With r²SCAN+U, we obtain for EuCrAmZrO6 (space group F-43m) a magnetization of 1.47 T and a DOS spin polarization at EF of 100 %. With DFT (r2SCAN), we obtain for Sr6Ca2Mg (space group P4_2/mnm) a magnetization of 0.009 T and a DOS spin polarization at EF of -17 %. With DFT (r2SCAN), we obtain for SrMgNi4 (space group F-43m) a magnetization of 0.19 T and a DOS spin polarization at EF of -61 %. With DFT (r2SCAN), we obtain for Eu2TaN3 (space group Cmc21) a magnetization of 1.53 T and a DOS spin polarization at EF of 100 %. Calculations on LaCoP (space group I4_1md) with DFT (r2SCAN) yield a magnetization of 0.20 T and a DOS spin polarization at EF of -74 %. With r²SCAN+U, we obtain for Ac2PuO6 (space group Pnnm) a magnetization of 0.13 T. Calculations on SrNp2F11 (space group Ibam) with DFT (r2SCAN) yield a magnetization of 0.12 T and a DOS spin polarization at EF of 48 %. With DFT (r2SCAN), we obtain for Zr6RuCu5 (space group Cmmm) a magnetization of 0.13 T and a DOS spin polarization at EF of -3 %. With DFT (r2SCAN), we obtain for FePd8Cu2 (space group C2/m) a magnetization of 0.42 T and a DOS spin polarization at EF of -55 %. With r²SCAN+U+rVV10, we obtain for serpentine Ni3Ge2O5(OH)4 (space group P31m) a magnetization of 0.38 T. Calculations on CuZn(SeO3)2 (space group P2_1/c) with r²SCAN+U yield a magnetization of 0.10 T. Calculations on V4CrMn3 (space group P4/mmm) with DFT (r2SCAN) yield a magnetization of 0.12 T and a DOS spin polarization at EF of -32 %. With DFT (r2SCAN), we obtain for YSc2 (space group Cmcm) a magnetization of 0.28 T and a DOS spin polarization at EF of -14 %. With r²SCAN+U, we obtain for Li2UPuBr8 (space group P2/m) a magnetization of 0.24 T. With r²SCAN+rVV10, we obtain for Cs3P2 (space group C2/c) a magnetization of 0.062 T and a DOS spin polarization at EF of -100 %. With DFT (r2SCAN), we obtain for Pd7Pt3 (space group C2/m) a magnetization of 0.28 T and a DOS spin polarization at EF of -38 %.